trigonal C$_{5}$V$_{6}$, dilute Al dopant / DFT (r2SCAN) (remark: it replaces V; with a chemical potential of -1.21 eV for the replaced atom) / heat of solution from its element: 0.73 eV
β-dimolybdenum nitride, dilute substitutional Y impurity at the Mo site (Y$_\text{Mo}$) / DFT (r2SCAN) (remark: with a chemical potential of 0.0 eV for the replaced atom) / heat of solution from its element: -1.04 eV
antiperovskite Mn$_{3}$NSn [#221], dilute Al dopant / DFT (r2SCAN) (remark: it replaces Sn; with a chemical potential of -0.14 eV for the replaced atom) / heat of solution from its element: -0.34 eV
NbPRu [#62], dilute Al dopant / DFT (r2SCAN) (remark: it replaces P; with a chemical potential of -2.17 eV for the replaced atom) / heat of solution from its element: -0.59 eV
ε-Ag$_{3}$Sn [#59], dilute Zn dopant / DFT (r2SCAN) (remark: it replaces Sn; with a chemical potential of 0.0 eV for the replaced atom) / heat of solution from its element: 0.04 eV
Mn3Sn2 [Pnma], dilute Ir solute / DFT (r2SCAN) (remark: it replaces Mn; with a chemical potential of -0.1 eV for the replaced atom) / heat of solution from its element: -0.89 eV
Ga$_{3}$Hf$_{2}$ [#43], dilute Al dopant / DFT (r2SCAN) (remark: it replaces Ga; with a chemical potential of -0.39 eV for the replaced atom) / heat of solution from its element: -0.40 eV
rhombohedral bismuth [#166], dilute La dopant / r2SCAN+rVV10 (remark: it replaces Bi) / heat of solution from its element: -1.25 eV / heat of solution at saturation: 1.41 eV / change of volume: -4.3 Å³ per solute atom
NbS (niobium monosulfide) [#187], dilute Ni dopant / DFT (r2SCAN) (remark: it replaces S; with a chemical potential of -2.21 eV for the replaced atom) / heat of solution from its element: -0.85 eV
Au$_{2}$Ba [#191], dilute Sr dopant / DFT (r2SCAN) (remark: it replaces Ba; with a chemical potential of -2.14 eV for the replaced atom) / heat of solution from its element: -1.97 eV
C$_{2}$SiV$_{5}$ [#140], dilute substitutional O impurity at the C site (O$_\text{C}$) / DFT (r2SCAN) (remark: with a chemical potential of -1.24 eV for the replaced atom) / heat of solution from its element: -2.63 eV
ε-diiron nitride, dilute Cu dopant / DFT (r2SCAN) (remark: it replaces Fe; with a chemical potential of -0.04 eV for the replaced atom) / heat of solution from its element: 0.68 eV
TiW [#227], dilute Al dopant / DFT (r2SCAN) (remark: it replaces Ti; with a chemical potential of 0.0 eV for the replaced atom) / heat of solution from its element: -0.67 eV
body-centered tetragonal indium, dilute La dopant / DFT (r2SCAN) (remark: it replaces In) / heat of solution from its element: -1.92 eV / heat of solution at saturation: 0.56 eV / change of volume: 6.4 Å³ per solute atom
AlNTi$_{2}$ [#194], dilute W dopant / DFT (r2SCAN) (remark: it replaces Al; with a chemical potential of -0.78 eV for the replaced atom) / heat of solution from its element: 0.71 eV
IrLaSi [#198], dilute Ga dopant / DFT (r2SCAN) (remark: it replaces Si; with a chemical potential of -1.7 eV for the replaced atom) / heat of solution from its element: -0.71 eV